DFT results

ordered Hf0.5Zr0.5S3, nanosheet by vdW-DF2 (remark: doubtful: it includes the strain energy of another functional's geometry) → mixing energy relative to isostructural ZrS3 and HfS3 sheets -0.060 meV per atom